Computed values

Crystal, Case, Theory, Result
[Co(C3H10N2)(H2O)4]²⁺ complex in water, "octahedral, quartet, ligand bound by 2 amine N; ligand, in any protonation state: 1,3-diaminopropane", B3LYP-D4/C-PCM with no outer waters, Co–N coordination bond length for the ligand's amine group 2.128 Å; shortest cobalt–water bond length 2.158 Å; longest Co–O(H2O) bond 2.169 Å
[Co(C2H7NO)(H2O)4]²⁺ complex in water, "octahedral, quartet, ligand bound by 1 alcohol OH and 1 amine N, protonated at coordinated alcohol O; ligand, in any protonation state: ethanolamine", B3LYP-D4/C-PCM with no outer waters, Co–N coordination bond length for the ligand's amine group 2.117 Å; bond length from Co to the ligand's alcohol OH 2.157 Å; shortest cobalt–water bond length 2.124 Å; longest Co–O(H2O) bond 2.148 Å